compound	symmetry	functional	remark	ΔE_mix vs. P42/mnm SnO2 and P42/mnm VO2 [meV/atom]
V3SnO8	Immm	r2SCAN meta-GGA	doubtful: the cell and its end members may not have kept one structure	41.31